DFT results

PBEsol predicts that hexagonal Zr4CdSiC2 (P-6m2) has an elastic constant C33 of 226.9 GPa, an elastic constant C44 of 50.46 GPa, a Poisson's ratio (Hill average) of 0.291, a longitudinal speed of sound in a polycrystal of 5.790 km/s, a transverse speed of sound in a polycrystal of 3.144 km/s and an elastic Debye temperature of 407.6 K.